compound	space group	method	remark	result	expt.
Rb$_{2}$KRuOF$_{5}$	#107	r2SCAN meta-GGA	-	density of states effective mass for electrons 26 m₀; conduction band effective density of states N$_{c}$ at room temperature 3.3e+21 per cm³; E(next same-spin CB) − E(lowest CB) 0.00 eV; effective mass (holes) 19 m₀; valence band DOS mass 12 m₀; valence-band effective DOS at room temperature 1.1e+21 per cm³	-
C12H8AgN3O3S	P-1, no. 2	HSE06 hybrid DFT	-	calculated band gap 3.2 eV	-
SrAu$_{4}$Ge$_{2}$	#12	r2SCAN meta-GGA	-	bulk modulus 78 GPa	-
MgMnSi$_{2}$O$_{6}$	#61	r²SCAN+U shifted to the HSE06 gap	-	long-wavelength index of refraction 1.68; high-frequency dielectric constant 2.82; index of refraction at 589 nm 1.69; long-wavelength Δn 0.003; birefringence Δn at 589 nm 0.003; V-number 66	MgMnSi2O6 (kanoite, P21/c): refractive index = 1.728 (at 589 nm, greatest principal value, natural, Mn1.02Mg0.88Fe0.10)
PtAlTeO$_{6}$	#102	HSE06 hybrid DFT	-	calculated SOC-corrected band gap 0.00 eV	-
CaMg$_{10}$Ag$_{2}$	#69	r2SCAN meta-GGA	-	Ca-3d N(E$_{F}$) per eV per Ca atom 1.26; Ag-4d N(E$_{F}$) per eV per Ag atom 0.043	-
C$_{16}$H$_{12}$BrNO$_{5}$S	#2	r²SCAN+rVV10	-	volume 10 Å^3/atom	-
Tl$_{2}$CdNpS$_{4}$	#10	r²SCAN+rVV10	-	nearest-neighbour bond length d(Np–S) 2.67 angstrom; nearest-neighbour bond length d(Cd–S) 2.73 angstrom; nearest-neighbour bond length d(Tl–S) 3.13 angstrom	-
Rb$_{3}$CuS$_{2}$	#167	r²SCAN+rVV10	-	in-plane electron effective mass m*$_{ab}$ 0.50 m₀; electron m* (∥ c) 0.35 m₀	-
TmMgInBr6	P-31c	HSE06 hybrid DFT	4f levels left out	calculated direct gap E$_{g}$^dir 3.87 eV	-
Mn$_{6}$O$_{11}$F	#1	r²SCAN+U	-	m$_{e}$* 1.90 m₀	-
Mg3PdAl3Si2	P-62m	r2SCAN meta-GGA	-	principal component of the electric field gradient at the magnesium site -0.58 ×10²¹ V/m²; quadrupole asymmetry parameter for magnesium 0.18; abs(C$_{Q}$) for Mg 2.79 MHz; highest nuclear quadrupole resonance frequency of magnesium 0.830 MHz; principal component of the electric field gradient at the palladium site 5.54 ×10²¹ V/m²; quadrupole asymmetry parameter for palladium 0.00	-
La2GaAs	Cmcm	r²SCAN+rVV10	-	5d orbital population per La atom (occupied states) 1.9; 4f orbital population per La atom (occupied states) 0.1; DOS-weighted average of E − E$_{F}$ over occupied La 4f states -1.54 eV; 4s orbital population per Ga atom (occupied states) 1.1; DOS-weighted average of E − E$_{F}$ over occupied Ga 4s states -5.68 eV; 4p orbital population per Ga atom (occupied states) 2.2	-
Rb$_{3}$VS$_{4}$	#62	r²SCAN+rVV10	-	mean net atomic charge of Rb from Bader analysis 0.82 e; mean net atomic charge of V from Bader analysis 1.62 e; mean net atomic charge of S from Bader analysis -1.02 e	-
Sr$_{2}$IrZn	#160	r²SCAN+rVV10	-	formation energy -0.3 eV per atom	-
CaCu2GeSi	I4mm	r2SCAN meta-GGA	-	real part of the dielectric function at 633 nm 0.09; imaginary part of the dielectric function at 633 nm 8.2	-